Formula	Space group	Method	Remark	Electronic thermal conductivity by Wiedemann Franz at 300 K [W/(m K)]	Bulk over shear modulus	Longitudinal sound speed [km/s]	Transverse sound speed [km/s]	Mean sound speed [km/s]	Debye temperature [K]	Minimum lattice thermal conductivity [W/(m K)]
Cu2Rh	P-3m1	r2SCAN	metallic, and in good metals electrons carry most of the heat	75	2.45	5.45	2.80	3.14	404	1.1
C14 Mg2Lu	P63/mmc	r2SCAN	metallic, and in good metals electrons carry most of the heat	29	1.60	4.17	2.43	2.70	276	0.59
Ti4C3N	R-3m	r2SCAN	metallic, and in good metals electrons carry most of the heat	53	1.29	10.5	6.47	7.14	987	2.8
La10Sn4O3	I4/mmm	r2SCAN	metallic, and in good metals electrons carry most of the heat	8.7	2.14	4.05	2.17	2.42	239	0.51
SnRh3	Pm-3m	r2SCAN	metallic, and in good metals electrons carry most of the heat	34	3.09	5.21	2.48	2.79	336	0.93
Ga2Pd2Sm	I4/mmm	r2SCAN	metallic, and in good metals electrons carry most of the heat	30	4.68	3.92	1.60	1.81	203	0.56
Au2Sr	Imma	r2SCAN	metallic, and in good metals electrons carry most of the heat	47	2.85	2.82	1.38	1.55	158	0.37
In2Ru2LaB	P4/mmm	r2SCAN	metallic, and in good metals electrons carry most of the heat	20	1.55	5.32	3.13	3.47	389	0.91
ZnIrMo	P4mm	r2SCAN	metallic, and in good metals electrons carry most of the heat	42	1.72	5.28	3.02	3.36	411	1.1
Zr2ScN3	Immm	r2SCAN	metallic, and in good metals electrons carry most of the heat	56	1.44	8.70	5.23	5.78	756	2.1
B33 AlZr	-	r2SCAN	metallic, and in good metals electrons carry most of the heat	25	1.54	6.54	3.86	4.28	472	1.1
LaRu2Al2B	P4/mmm	r2SCAN	metallic, and in good metals electrons carry most of the heat	26	1.40	6.36	3.85	4.25	494	1.2